First-principles data

At the hybrid DFT (HSE06) level, the Hf$_\text{Al}$–N$_\text{O}$ complex in α-Al$_2$O$_3$ (charge -1, spin 1/2, about C1 symmetry) shows a spin population summed over all Al atoms of 0.05 electrons, a spin population summed over all Hf atoms of 0.64 electrons, a spin population summed over all N atoms of 0.00 electrons and a spin population summed over all O atoms of 0.31 electrons.
At the r2SCAN ΔSCF level, an O atom (neighbours Ga at 1.86 Å (which has 5 O), Ga at 1.98 Å (4 O), In at 2.07 Å (5 O); 2.44 Å from the defect) at interstitial H (charge -1; as H on metal; nearest metals Ga at 1.6 Å, Ga at 2.0 Å, Ga at 2.9 Å, Ga at 3.0 Å and In at 3.1 Å) in amorphous oxide of In and Ga in the atomic ratio 1:2 (remark: not checked against measurements; a learned potential made the glass; usually not the lowest form at this charge; without the cell's charged background, about 0.2 eV higher per unit of positive charge) shows an O 1s BE shift vs. mean O BE of the defect-free film of -0.40 eV.
At the r2SCAN+rVV10//rev-vdW-DF2 level, SiH$_3$SiH$_2$ on the (211) surface of rhodium precovered with 5.6 chlorine atoms per nm² (1.07 nm² cell) (remark: the same calculation in rev-vdW-DF2 missed its lab check on clean surfaces; a bond is so stretched that an adsorbate may be little more than its pieces; an adsorbed state may be short-lived; the slab's lower magnetic state isn't used) shows a formation energy relative to SiH$_4$(g) and H$_2$(g) of -2.27 eV and a change in E$_{ads}$ with respect to the pristine surface (positive = less strongly bound) of 0.71 eV.
According to DD-r2SCAN, the Ca$_\text{Hf}$–F$_\text{i}$ complex in monoclinic HfO$_2$ (net spin 1 μB at charge -2 and 0 μB at charge -3, in a metastable form at charge -2) (remark: one charge is never the lowest (negative U); the host also self-traps holes; such barriers missed their lab check, and real ones can be far lower) has an activation barrier for capture of a hole at charge -3, Marcus model of 0.07 eV.
According to ωB97M-V/SMD//B3LYP-D4, neutral aqueous hydrolysis of SiF$_3$–OSiH$_3$ (a cluster mimicking SiO$_2$) at the Si–O bond (no further explicit waters, etchant at 1 mol/L, associative path) (remark: this method missed its lab check) has a free energy of the pre-reaction complex with respect to the isolated reactants at 25 °C of 11.7 kJ mol⁻¹, a G$_{rel}$ of the 1st TS (forming Si–O bond, 25 °C, zero at separated reactants) of 23.0 kJ mol⁻¹, a Gibbs free energy at 25 °C of adduct intermediate Int1 referenced to the infinitely separated reactants of 19.1 kJ mol⁻¹, a free energy of the hydrogen-transfer transition state TS2 with respect to the isolated reactants at 25 °C of 112.0 kJ mol⁻¹, a Gibbs free energy change from the separated reactants to the second intermediate, an adduct, at 25 °C of 37.0 kJ mol⁻¹ and a free energy of the third transition state (Si-O bond breaking) with respect to the isolated reactants at 25 °C of 39.3 kJ mol⁻¹.
According to PBEsol on rescaled r2SCAN geometries, the pair of off-center substitutional F atoms on Ru sites in Ru in No. 194 (96-site supercell, 2.34 Å apart, on lattice sites 2.65 Å apart, sharing no host neighbours, one F beside 2 Ru, one F beside 3 Ru) (remark: the same calculation in r2SCAN missed its lab check on indium's pairs in Cu and Ag; may include binding to the vacancy beside F) has an E$_{bind}$ (> 0 attractive, < 0 repulsive) of 1.393 eV.
According to PBEsol on HSE06 geometries, the point defect Pd$_\text{Zn}$ in zinc oxide (ZnO) (charge +1, spin 3/2, about C3v symmetry, nucleus: Zn with 4 O at 1.95 to 2.02 Å, 3.24 Å from the atom with the most spin, mean of 3 alike) (remark: the isotropic part lacks core polarization) has an a$_{iso}$(⁶⁷Zn) of -1.63 MHz and a ⁶⁷Zn anisotropic hyperfine constant b (A∥ = a + 2b) of 0.32 MHz.
According to RPBE on rescaled r2SCAN geometries, the bound He–vacancy pair, with the vacancy on the Si site, in rhodium silicide (RhSi) in No. 62 (remark: not checked against measurements) has a log₁₀ c$_v$ for 50% He trapping at 100 °C (c$_v$ in vacancies per host atom) of -31.9, a log₁₀ c$_v$ for 50% He trapping at 400 °C (c$_v$ in vacancies per host atom) of -18.1 and a log₁₀ c$_v$ for 50% He trapping at 800 °C (c$_v$ in vacancies per host atom) of -11.8.
According to LAK on r2SCAN geometries, ZnSe (F-43m) with Al on 3.12% of the Zn sites (6.9×10²⁰ cm⁻³) (periodic array of neutral dopants, at the undoped r2SCAN lattice, no spin-orbit coupling) (remark: not checked against measurements) has an electron–dopant scattering potential (rms matrix element × cell volume) for states 0.55 Å⁻¹ apart and 1.38 eV from the band edge of 39 eV Å³.
According to harmonic transition-state theory on RPBE//rev-vdW-DF2, the bond-breaking step H$_2$O$_2$* → OOH* + hydrogen adatom on iridium (111) with a preadsorbed CH$_2$CHCH$_2$ density of 2.9 nm⁻² (1.03 nm² cell) (remark: any barrier to entering the layer is left out) has a base-10 logarithm of the reaction probability per incident gas molecule at 300 °C, if not blocked by the layer of -11.9.
At the BEEF-vdW on rev-vdW-DF2 geometries level, an ordered monolayer of the aminosilane C6H17NSi (O-H* + R-SiMe2(NMe2) → O-SiMe2R* + HNMe2, R = ethyl) on 4H-SiC(0001), with one OH on each top Si atom (2.04 molecules per nm², 1 per cell) (remark: this kind of calculation missed its lab check; on the hexagonally stacked one of this polytype's two terraces; such changes were mostly too negative; the uncoated slab has two close forms, which differ in work function) shows a work function change upon coating (vacuum level shift, no band bending) of 0.05 eV.
At the HSE06 on r2SCAN geometries level, scandium interstitial in methylated silica glass (SiCOH) with two methyls per three silicon atoms (charge +2, Fermi level at mid-gap, mean over cells' lowest sites) (remark: not checked against measurements; the glass is a bond-switching model) shows a solution energy relative to an isolated Sc atom of -3.29 eV.
At the HSE06 on r2SCAN geometries level, an O atom (bonded to 4 In; 3.00 Å from the defect) at interstitial H (charge -1; as a hydroxyl; nearest metals Zn at 2.5 Å, Zn at 2.7 Å, In at 2.8 Å, In at 2.8 Å and In at 2.9 Å) in amorphous oxide of In and Zn in the atomic ratio 5:1 (remark: such values missed their lab check; a learned potential made the glass; it may ionize in a larger cell; metals trap two of the electrons, and in HSE06 such forms are almost never as stable as charge +1; the sign means little, as η is near 1) shows a ¹⁷O quadrupole coupling C_Q (eQV_zz/h) of 2.04 MHz.
At the HISS level, an O vacancy with added 2 H near the interface of amorphous Hf0.5Zr0.5O2 on amorphous SiO2 (1.2 Å into the amorphous Hf0.5Zr0.5O2 from interface 1) (remark: one site in one model; the passivant doesn't stay bonded at the defect; a nearby site is lower; a lower state of another sort isn't counted; its depth differs with its charge; the same calculation in HSE06 missed its lab check) shows a trap energy E$_T$ − E$_V$ for the +4/+2 transition, with respect to the a-Hf$_{0.5}$Zr$_{0.5}$O$_2$ valence band of 3.08 eV.
According to DFT-PBEsol, the band of the antisymmetric N-H stretch of NH2 bonded to Si (one mode per cell) at the reacting site after the step Ru(dmbd)(CO)3 → Ru(dmbd)(CO)2* + CO (dmbd = 2,3-dimethylbutadiene) on (0001)-oriented β-Si$_3$N$_4$ with 6.0 NH$_2$ and 6.0 NH surface species per nm² (1.5 nm² cell) (remark: not checked against measurements; the product may have lower forms) has an infrared intensity per cell for polarization perpendicular to the surface of 0.6 km/mol.
At the r2SCAN on HSE06 geometries level, the Ga$_\text{Si}$–Sn$_\text{Si}$ complex in α-quartz SiO$_2$ (charge 0, spin 1/2, about C1 symmetry) shows a spin population summed over all Ga atoms of -0.01 electrons, a spin population summed over all O atoms of 1.02 electrons, a spin population summed over all Si atoms of 0.00 electrons and a spin population summed over all Sn atoms of -0.01 electrons.
At the RPBE level, Si migration by the vacancy mechanism in Ni in Fm-3m (path: the lowest for long-range travel, on Ni's site, paired with a vacancy of Ni) (remark: a rival form or path lies close; this method missed its lab check) shows a migration barrier at a hydrostatic volumetric strain of -1.5% of 0.932 eV, a migration barrier at a hydrostatic volumetric strain of +1.5% of 0.869 eV, an E$_m$ at -2% biaxial (111) in-plane strain, most favourable orientation of 0.915 eV, an E$_m$ at +2% biaxial (111) in-plane strain, most favourable orientation of 0.824 eV, a minimum hopping barrier among orientations at ε = -1% under uniaxial stress σ ∥ [100] of 0.881 eV and a minimum hopping barrier among orientations at ε = +1% under uniaxial stress σ ∥ [100] of 0.836 eV.
At the RPBE level, magnesium at the coincidence-lattice interface of iridium (111) with the nitrogen-terminated (111) face of TiN (one solute atom per 1.02 nm², matched at 16:13 surface cells, rotated by 13.9°, TiN strained by 0.8% and 0.8%) (remark: not checked against measurements; an idealized interface, with no sites tried inside the TiN) shows an E$_{seg}$ at the most favorable segregation site, relative to a substitutional site in bulk Ir (negative if bound) of -1.25 eV.
According to PBEsol on r2SCAN geometries, Re migration by the vacancy mechanism in Mo2C in Pbcn (on Mo's site, paired with a vacancy of Mo, axes a < c < b) (remark: not checked against measurements; activation energies built on it missed their lab check) has a barrier to migration parallel to the (010) plane of 2.90 eV, an upper-bound activation energy for migration in three dimensions of 3.32 eV and an E$_{saddle}$,max (solute hops) − E$_{min}$ (solute–vacancy pair) of 2.90 eV.
At the r2SCAN on r2SCAN+rVV10 geometries level, the reaction Nb-O + H2 → Nb-H + H-O of one molecule with one Nb-O bond in amorphous Nb2O5 (lowest found in a search over such bonds) (remark: barely checked against measurements; a learned potential made the glass; probably about 0.2 eV too low, to judge by coupled cluster on molecules; the search is unsure in glasses with a metal; reducing the cations instead may be far more favourable; the attacked bond doesn't fully break) shows an energy of the activated complex relative to the free gas and the bare glass of 0.77 eV.
At the B2GP-PLYP-D3(BJ)//ωB97X-D3(BJ) level, the gas-phase ion-pair formation e⁻ + TeH(NEt2) → Te(NEt2)⁺ + H⁻ + e⁻ (remark: not checked against measurements; a ground state's spin is unsure) shows a thermochemical threshold at 0 K of 9.10 eV.
According to DFT (r2SCAN), an O atom (bonded to 1 In and 2 Zn; 3.88 Å from the defect) at an O vacancy with one H 3.4 Å away (charge -1; as H on metal; the missing O was bonded to 1 Ga and 3 Zn; the metals nearest to the vacant site are Zn at 1.5 Å, Ga at 1.6 Å, Zn at 2.8 Å, Zn at 3.3 Å and Zn at 3.4 Å) in a-InGaZnO (In:Ga:Zn = 1:1:2) (remark: not checked against measurements; a learned potential made the glass; metals trap two of the electrons, and in HSE06 such forms are almost never as stable as charge +1; without the cell's charged background, about 0.2 eV higher per unit of positive charge; with the core hole its sign may differ) has an O 1s XPS binding energy shift (initial-state approximation) referenced to the mean of all O sites in the defect-free film of -0.56 eV and an initial-state O 1s core-level binding energy shift relative to the same atom in the defect-free structure of -0.31 eV.
According to DFT (r2SCAN), the Ge$_\text{La}$–N$_\text{O}$ complex in hexagonal La$_2$O$_3$ (charge 0, at a 4-fold site of O, C1 but nearly Cs symmetry, atom: the defect's N, with 1 Ge, 3 La and 2 O as neighbours) has a maximum eigenvalue of the atom's 3×3 on-site Hessian block (all other atoms frozen) of 26.8 eV/Å², a middle eigenvalue of the on-site force-constant matrix with all other atoms held fixed of 7.67 eV/Å² and an on-site force constant along the softest direction (all other atoms fixed) of 5.30 eV/Å².
According to HSE06 on r2SCAN geometries, an O atom (bonded to 2 Ga and 1 Zn; 3.05 Å from the defect) at interstitial H (charge +1; as a hydroxyl; nearest metals Ga at 2.3 Å, Zn at 2.4 Å, Ga at 2.4 Å, Ga at 2.6 Å and Zn at 2.7 Å) in amorphous oxide of Ga and Zn in the atomic ratio 1:2 (remark: such values missed their lab check; a learned potential made the glass; the sign means little, as η is near 1) has a ¹⁷O quadrupole coupling C_Q (eQV_zz/h) of 5.33 MHz.
At the G0W0@ωB97X-D3(BJ)//ωB97X-D3(BJ) level, gaseous GaCl2(NMe3) (name: dichloro(trimethylamine)gallium) (remark: not checked against measurements) shows an IE of occupied level 7, numbered from the top with degenerate levels merged of 11.7 eV, an IE of occupied level 8, numbered from the top with degenerate levels merged of 11.7 eV, an IE of occupied level 9, numbered from the top with degenerate levels merged of 12.1 eV, an IE of occupied level 10, numbered from the top with degenerate levels merged of 14.0 eV, an IE of occupied level 11, numbered from the top with degenerate levels merged of 14.2 eV and an IE of occupied level 12, numbered from the top with degenerate levels merged of 14.4 eV.
At the HSE06//r2SCAN+rVV10 level, an originally bare rutile-type GeO$_2$(110) slab with 5.6 O nm⁻² removed and 2 Cl added in place of each (1.07 nm² cell) (remark: a rebuilt layer, which a real surface needn't reach; sensitive to the slab's thickness) shows a valence band maximum of the slab's upper half relative to vacuum of -8.65 eV and a lowest empty level of the top half of the slab, measured from vacuum of -4.05 eV.
According to r2SCAN+rVV10 with PBEsol's Born charges and ε∞, Zn-alloyed SrHfO$_3$ perovskite with 1 Zn on the Sr sublattice per 8 formula units (stress-free, space group Pm, pseudocubic axes a ≤ b ≤ c, single domain at 0 K and fixed strain) (remark: not checked against measurements) has a c-axis relative permittivity between −1 and +1 MV/cm of 24.8, an induced polarization along c at 1 MV/cm of 2.11 μC cm⁻² and a c-axis energy storage density (ESD) at 1 MV/cm of 1.05 J/cm³.
According to HISS, B on N's site in h-BN in P63/mmc (net spin 1 μB at charge +1 and 0 μB at charge 0) (remark: one vibration describes it poorly; such barriers missed their lab check, and real ones can be far lower) has a classical hole trapping barrier from configuration-coordinate potential energy curves, defect charge 0 before capture of 0.00 eV.
At the harmonic transition-state theory on RPBE//rev-vdW-DF2 level, the elementary step MoO$_2$I$_2$* + B* ⟶ MoO$_2$I* + BI* on B-precovered Mo(110) at 23.2 B per nm² (1.12 nm² cell) (remark: the path may rise further; only an estimate, as no saddle converged; may be too fast, as any rise to the separated fragments isn't counted) shows a log10 of the forward rate constant in s⁻¹ at 200 °C, per site at unit coverages of 4.7, a log10 of the forward rate constant in s⁻¹ at 300 °C, per site at unit coverages of 6.0 and a log10 of the forward rate constant in s⁻¹ at 400 °C, per site at unit coverages of 7.0.
According to BEEF-vdW + harmonic transition-state theory on rescaled rev-vdW-DF2 geometries and vibrations, diffusion of subsurface N toward the Sc-terminated ScSi(010) surface (axes c < a < b, the most weakly bound atom of an adsorbed layer of 5.2 N atoms/nm² (3 per cell), with the others left on the surface, from its most stable site 2.15 to 4.3 Å deep to that up to 2.15 Å deep) (remark: not checked against measurements) has a log10 k (k in s⁻¹) at 200 °C of 0.1, a log10 k (k in s⁻¹) at 300 °C of 2.3 and a log10 k (k in s⁻¹) at 400 °C of 3.9.
At the DD-r2SCAN level, the point defect Cu$_\text{Hf}$ in HfSiO$_4$ in No. 141 (net spin 4 μB at charge +1 and 3 μB at charge 0) (remark: the same atoms are lower as another defect; the spin is unsure) shows a generalized coordinate change ΔQ, charge states +1/0 of 3.36 amu^½ Å and a peak atomic displacement for the +1/0 charge-state pair of 0.24 Å.
According to DFT (r2SCAN), an O atom (bonded to 3 In; 3.72 Å from the defect) at an O vacancy holding two H (charge 0; as two H on metals; the missing O was bonded to 3 In and 1 Zn; nearest metals In at 2.0 Å, In at 2.1 Å, Zn at 2.5 Å, In at 2.6 Å and Zn at 3.2 Å) in a-InGaZnO (In:Ga:Zn = 2:1:3) (remark: such values missed their lab check; a learned potential made the glass) has a ¹⁷O quadrupole coupling C_Q (eQV_zz/h) of 5.51 MHz and an EFG tensor asymmetry of 0.51.